* pristine Co(0001), surface Co atom (bonded to 9 Co, and to O of the adsorbate; 0.2 Å above the adsorbate-free surface's top heavy atom) beside intact adsorbed BuOH, adsorbed at a surface density of 1.19 × 10¹⁴ per cm²: r2SCAN ΔSCF on r2SCAN+rVV10 geometries (remark: its lab check passed, but had no case like this; its calibration, in a metal, may not carry over; about the mean of a spin-split line) Co 2p3/2 BE (vs. EF, one-point calibration to experiment) 778.31 eV